DFT results

We ran GGA-PBEsol on Ir2Co2PbGeO12 (P31m) (remark: doubtful) and found that its energy of mixing from IrCoPbO6 and IrCoGeO6 in the P-31m structure is -7.112 meV/atom.